Simulation summary

Task: estimate the PBEsol result for TiMoCu2 in Imm2.
Answer: incompressibility 181 GPa

Q: What does LDA give for Al<sub>2</sub>NP in P3m1 (under 5 GPa)?
A: The calculated energy band gap is 0.00 eV.

Task: estimate the PBEsol result for Fe2CoPt6Ni3 in C2/m.
Answer: incompressibility 245 GPa

Task: estimate the PBEsol+DMFT result for Hf<sub>2</sub>NbCN<sub>2</sub> in Imm2.
Answer: calculated energy band gap 0.00 eV

Q: What does HSE12s give for Sc3InN4 in Pm-3m?
A: The calculated energy band gap is 1.54 eV.

Q: What does r2SCAN give for Bi<sub>3</sub>SbNb<sub>4</sub>O<sub>16</sub> in P1?
A: The ε<sub>∞</sub> (isotropic average) is 5.578 and the n<sub>∞</sub> (orientational average) is 2.362.

Task: estimate the r2SCAN result for CaLa<sub>2</sub>ZrO<sub>6</sub> in R3.
Answer: incompressibility 113 GPa

Task: estimate the LDA result for Be<sub>3</sub>Cd<sub>3</sub>SeTe<sub>5</sub> in P3m1.
Answer: volume per atom 26.3 A^3/atom

Task: estimate the MACE-MPA-0 (machine-learned potential) result for monoclinic Cd<sub>3</sub>ZnSSeTe<sub>2</sub> in Cm, monoclinic.
Answer: incompressibility 42 GPa

Task: estimate the r2SCAN result for TiNbN in P4/nmm.
Answer: density of states within about 0.4 eV of the Fermi energy 0.512 states/eV per atom and maximum zone-centre phonon frequency ω<sub>max</sub> of the modelled cell 595.4 cm⁻¹

Task: estimate the r2SCAN-L result for LaNi<sub>2</sub>Ga in P6<sub>3</sub>/mmc.
Answer: calculated energy band gap 0.00 eV

Task: estimate the PBEsol result for Rb<sub>2</sub>NaCaF<sub>6</sub> in Fm-3m (under 3 GPa).
Answer: min. optical phonon freq. at Γ (imag. as negative) -57.91 cm⁻¹